Computed values

Formula; Space group; Functional; Volume [Å³/atom]
In3B2As5; Imm2; PET-MAD-S 1.6 (machine-learned potential); 22